First-principles data

Within DFT (r2SCAN), NaLuHg2F6 (space group Cmcm) is found to have a crystallographic density Dx of 7.55 g/cm^3, an energy above the convex hull of competing phases of 42 meV per atom and an energy of cohesion of 4.03 eV atom⁻¹.

MoFe3GaAl (space group P4/nmm) was studied in DFT (r2SCAN), where its crystallographic density Dx equals 7.73 g/cm^3, its energy above the convex hull of competing phases equals 130 meV per atom, its energy of cohesion equals 4.41 eV atom⁻¹ and its DOS at EF equals 0.61 per eV per atom.

Within DFT (r2SCAN), Na2Nb3Tc3Te6 (space group P-6) is found to have a crystallographic density Dx of 6.47 g/cm^3, an energy above the convex hull of competing phases of -24 meV per atom and an energy of cohesion of 4.45 eV atom⁻¹.

Within DFT (r2SCAN), Cs3HoO3 (space group C2/m) is found to have a crystallographic density Dx of 5.41 g/cm^3 and an energy above the convex hull of competing phases of 26 meV per atom.

ScCoH6 (space group Fm-3m) was studied in DFT (r2SCAN), where its crystallographic density Dx equals 2.31 g/cm^3 and its energy of cohesion equals 2.90 eV atom⁻¹.

Within DFT (r2SCAN), CuZn2AlTe4 (space group I-42m) is found to have a crystallographic density Dx of 5.43 g/cm^3 and an energy of cohesion of 2.94 eV atom⁻¹.

elemental silicon (space group Im-3m) was studied in DFT (r2SCAN), where its crystallographic density Dx equals 1.86 g/cm^3 and its energy above the convex hull of competing phases equals 270 meV per atom. In experiments on Si (phase not stated), the density is 2.33 g/cm³ (77 K).

Within r2SCAN+rVV10, AgZn2InTe4 (space group I-42m) is found to have a crystallographic density Dx of 5.85 g/cm^3, an energy above the convex hull of competing phases of 10 meV per atom and an energy of cohesion of 2.82 eV atom⁻¹.

Within DFT (PBE), NaScGe2O6 (space group C2/c) is found to have a crystallographic density Dx of 3.96 g/cm^3, an energy above the convex hull of competing phases of -25 meV per atom and an energy of cohesion of 5.34 eV atom⁻¹.

Within DFT (PBE), tetracobalt nitride (space group Cmcm) is found to have a crystallographic density Dx of 8.32 g/cm^3, an energy above the convex hull of competing phases of 165 meV per atom, an energy of cohesion of 4.91 eV atom⁻¹ and a DOS at EF of 1.20 per eV per atom.

Within DFT (r2SCAN), CuAu2RhO4 (space group P2/m) is found to have a crystallographic density Dx of 10.52 g/cm^3, an energy above the convex hull of competing phases of 39 meV per atom and a DOS at EF of 0.74 per eV per atom.

Cs2PbTa2O7 (space group Imm2) was studied in DFT (r2SCAN), where its crystallographic density Dx equals 7.95 g/cm^3, its energy above the convex hull of competing phases equals 18 meV per atom and its energy of cohesion equals 5.90 eV atom⁻¹.

Within DFT (r2SCAN), ZrMoCo4Ga2 (space group P4/mmm) is found to have a crystallographic density Dx of 8.87 g/cm^3, an energy above the convex hull of competing phases of 3 meV per atom, an energy of cohesion of 4.76 eV atom⁻¹ and a DOS at EF of 0.19 per eV per atom.

Pb3SI3Br (space group P21/m) was studied in r2SCAN+rVV10, where its crystallographic density Dx equals 6.64 g/cm^3, its energy above the convex hull of competing phases equals -5 meV per atom and its energy of cohesion equals 3.06 eV atom⁻¹.

BaY2MnS5 (space group I4/mcm) was studied in DFT (r2SCAN), where its crystallographic density Dx equals 4.33 g/cm^3, its energy above the convex hull of competing phases equals 78 meV per atom and its energy of cohesion equals 5.25 eV atom⁻¹.

Within DFT (r2SCAN), Ag2BaGeS4 (space group I-42m) is found to have a crystallographic density Dx of 4.85 g/cm^3, an energy above the convex hull of competing phases of -33 meV per atom and an energy of cohesion of 3.87 eV atom⁻¹. Experiment gives Ag2BaGeS4 (I-42m) a density of 4.898 g/cm³ (tetragonal, calculated from X-ray cell).